Within r2SCAN + one-dimensional multiphonon theory with HSE06 coupling, oxygen-site sulfur in monoclinic hafnium oxide (O site type: 3 × Hf at mean 2.08 Å, spin polarization 0 μB at q = +4 and 1 μB at q = +3, metastable minimum used for q = +3) (remark: it has rearranged away from the named sites; the same atoms are lower as another defect; one charge is never the lowest (negative U); other routes probably dominate; depends on where the coupling is taken; such values missed their lab check badly, and real capture can be far faster) is found to have an electron capture cross-section σ_n at 300 K via direct multiphonon emission, defect charge q = +4 before capture of 7.5e-20 cm².